First-principles data

Task: estimate the PET-MAD-S 1.6+D3(BJ) (machine-learned potential) result for Mg2Cl3Br in No. 156.
Answer: ΔH_f -2.14 eV per atom